Ti₈Pb (space group I4/mmm) by DFT (r2SCAN) => average volume per atom 18 A^3/atom
Ca₂SeF₂ (space group P3̄m1) by SevenNet-l3i5 (machine-learned potential) => elastic modulus C44 38.17 GPa, Poisson's ratio νH in the Hill approximation 0.256, vL (polycrystal) 5.334 km s⁻¹, aggregate shear-wave velocity VS 3.057 km s⁻¹, elastic-constant Debye temperature TD 378.1 K
Cs₂NaRhF₆ (space group Fm3̄m) by DFT (r2SCAN) => average volume per atom 17 A^3/atom
Ru4CoAu4 (space group I4/mmm) by HISS => net magnetization 1.2 μB/atom
Ti₃FePdNi₃ (space group P4mm) by DFT (r2SCAN) => density of states within about 0.2 eV of the Fermi energy 0.954 states/eV per atom, spin polarisation of the electronic states near the Fermi level 5.41 %, maximum atom-resolved spin moment 3.237 μ_B
SnReTe4 (space group P2/m) by r2SCAN+rVV10 => crystal density 8.000 g cm⁻³, ⟨dNN⟩ 2.725 Å, lattice constant a 6.131 Å, lattice parameter b 3.648 Å, cell parameter along the c axis 7.605 Å, lattice angle β of the conventional cell 95.72 °
CaLaGaSn (space group Amm2) by hybrid DFT (HSE06) => aggregate shear-wave velocity VS 2.501 km s⁻¹, elastic-constant Debye temperature TD 267.0 K
Rb2Ge3Te5 (space group C2/m) by r2SCAN+SOC (remark: doubtful: it includes the strain energy of another functional's geometry) => formation energy from the elements -0.5 eV/atom